YWB4 [Cmmm] by r²SCAN -> modulus of elasticity in shear 204 GPa, E-modulus 471 GPa
ZnGaAsS [R3m] by an optimally tuned hybrid (PBE-based) -> tuned short-range Hartree–Fock exchange fraction 27.4 %, second central moment of the Wannier function used in the tuning procedure 3.23 Å²
Be2AuAlO4 [P-3m1], temperature: 300 by r²SCAN -> c-axis κ_lat at room temperature from first-principles Boltzmann transport (r²SCAN) 19.25 W/m-K
Tl2BaSnSe4 [P-42_1c] by r²SCAN+rVV10 -> mean atomic volume 30.3 Å3/atom
Li7Mg6Pd6AgSn7 [R3], wavelength: 633, thickness: 10 by r²SCAN+rVV10, for the best-conducting or the mean polarisation -> E_pl of the lowest plasmon mode (best-conducting or average polarization) 2.11 eV
InGaTe5 [I-4], temperature: 600, carriers: electrons, doping: 19 by r²SCAN -> AMSET n-type PF_best/PF_worst at 600 K and the optimal doping for the best axis 1.7, peak n-type ZT at 600 K with an assumed lattice thermal conductivity 0.92, electron deformation potential 1.0 eV, ε_∞ (AMSET input) 11.6, zero-frequency dielectric constant ε(0) given to AMSET 21.7, polar phonon effective energy ħω_eff 17 meV
YZr3Mn4Fe16 [P-43m] by PBEsol -> phonon contribution to the resistivity at room temperature along the best-conducting axis 29.55 uOhm cm, mean spin polarisation of the phonon-limited current -25 %, magnitude of the mean phonon-limited current spin polarization 25 %, largest phonon-limited transport spin polarisation along any direction 25 %
AgGa2AsS2 [Cmc2_1] by r²SCAN -> mass per unit volume 4.86 g/cm3, decomposition energy (negative if stable) 21 meV/atom, cohesive energy per atom 3.44 eV atom⁻¹
LaTiN2 [Pmmn] by r²SCAN, from the Fermi surface -> average plasma frequency 3.60 eV
K3C4S [R-3m] by r²SCAN+rVV10 -> lowest principal plasma energy 0.00 eV, principal plasma energy ratio ħω_p,mid/ħω_p,max 1, α_sol (flat surface) 66 %, daylight transmittance at a film thickness of 10 nm 93 %, plasmonic figure of merit −ε′/ε″ at 1064 nm 1.35, reflectance at 1064 nm 64 %
V4O9 [Pnma] by r²SCAN -> maximum on-site magnetic moment 0.59 μB, saturation magnetic polarisation J_s 0.16 T, absolute value of the spin polarization at E_F 100 %, energy by which FM order is favored over the best competing order 4 meV per magnetic atom
Cu4AlSi [Amm2], spin-orbit: if heavy by r²SCAN -> r2SCAN resistivity of a square wire of width 8 nm at room temperature, including any spin-orbit correction 15.0 uOhm cm
NaSrCdAlS4 [Pc] by r²SCAN (remark: without LO-TO splitting) -> ω_max(Γ) 454 cm-1
DyGaAl [P6_3/mmc] by r²SCAN -> bulk modulus B 76 GPa
Ac2InGe2 [P4/mbm], (211) facet by PBEsol -> surface formation energy 0.86 J/m2
Rb4Au3Br [P4/mmm] by r²SCAN -> net magnetization 0.00 μB/atom
K5InSe4 [P2_1/c] by r²SCAN+rVV10 -> E_f -1.25 eV atom⁻¹
MgBe3Te4 [Pmn2_1] by r²SCAN+rVV10 -> mass per unit volume 4.67 g/cm3, cohesive energy per atom 3.49 eV atom⁻¹
MgGe3Se4 [R3] by B3LYP -> electronic dielectric constant 8.80, min. optical phonon freq. (Γ point) 56 cm-1, ω_max(Γ) with LO–TO splitting 259 cm-1
TaNb9O [P4/mmm] by r²SCAN -> computed electronic band gap 0.00 eV
CsGaSb4 [Pnma] by r²SCAN+rVV10 -> computed electronic band gap 0.62 eV
LaAlS3 [Pnma] by r²SCAN -> reflectivity at 58.4 nm (TDDFT) 10.3 %, reflectivity at 30.4 nm (TDDFT) 0.70 %, absorption length at 58.4 nm (TDDFT) 11.0 nm, absorption length at 30.4 nm (TDDFT) 80.7 nm
CoNiBe2 [P4/mmm], (102) facet, treated as non-magnetic by r²SCAN -> surface formation energy 3.28 J/m2
Y2Zn17 [R-3m] by r²SCAN -> computed electronic band gap 0.00 eV
ordered Mg0.25Cd0.75SiP2 [C2] by HSEsol -> computed electronic band gap 1.89 eV
TlPb6BiNiSi6O21 [P-1] by r²SCAN -> E_f -2.15 eV atom⁻¹
MgSb2Te4 [R-3m] by r²SCAN+rVV10 -> net magnetization 0.00 μB/atom
PtSnO4 [Pnma], temperature: 300 by HSE06 -> lattice thermal conductivity along the c axis at room temperature (BTE, HSE06) 7.69 W/m-K
In3S4 [Fd-3m] by r²SCAN -> mass per unit volume 4.65 g/cm3, decomposition energy (negative if stable) 73 meV/atom, cohesive energy per atom 3.38 eV atom⁻¹, DOS at the Fermi level 0.32 per eV per atom
HfTa3C2 [Pm] by r²SCAN -> net magnetization 0.00 μB/atom
K3GaI6 [Cmc21] by r²SCAN -> modulus of elasticity in shear 2 GPa, E-modulus 6 GPa
AgZn2AlO4 [I-42m] by r²SCAN -> net magnetization 0.00 μB/atom